orthorhombic HfZrC₂ [No. 59], neutral zirconium vacancy, vs. pure elements, 32 atoms/cell / LAK (remark: doubtful: it includes the strain energy of another functional's geometry) / formation energy E_f 8.96 eV
Ga2PBi [R3m], (11-20) surface, 8.4 Å film / DFT (PBE) / calculated E_gap 0.66 eV
trigonal In₂AlSbAs₂ [No. 156], neutral aluminum-on-antimony antisite defect, 24 atoms per supercell / DFT (PBEsol) / calculated HOMO-LUMO energy gap ΔEHL 0.000 eV
wurtzite SnC [No. 186] / HSE06 hybrid DFT / calculated smallest direct gap 1.901 eV
chalcopyrite ZnSnP₂ [No. 122] / DFT-LDA / average volume per atom 21.8 Å3/atom
orthorhombic HfSnGe₂O₈ [No. 21], neutral tin-on-germanium antisite defect, vs. pure elements, 36 atoms/cell / DFT (PBEsol) (remark: doubtful: it includes the strain energy of another functional's geometry) / formation energy E_f -0.34 eV
monoclinic ScAlN₂ [No. 12] / DFT (PBE) / total (electronic + ionic) dielectric constant 50.8
orthorhombic Mg₄S₂SeTe [No. 74] / DFT (PBEsol) / cell parameter a 7.700 angstrom / lattice constant b 10.88 angstrom / lattice constant c 7.703 angstrom
monoclinic InGa₂Al₃N₆ [No. 8], neutral indium-on-aluminum antisite defect (site 3 of 3), vs. pure elements, 36 atoms/cell / MACE-MPA-0+D3(BJ) (machine-learned potential) / formation energy E_f 3.28 eV
GaAlN2 [Pmc21], neutral H interstitial, 32-atom cell, from the pure elements / PBE+D3(BJ) (remark: doubtful: it includes the strain energy of another functional's geometry) / formation energy E_f 2.75 eV
rhombohedral In₂Ga₂AlP₅(112̄0) surface [No. 160], d_slab = 8.0 Å / DFT-LDA (remark: doubtful: it includes the strain energy of another functional's geometry) / E_surf 0.83 J m⁻²
orthorhombic BaCl₂ / r2SCAN+rVV10 / formation energy from the elements -3.03 eV/atom [measured: formation enthalpy -855 kJ/mol (298 K)]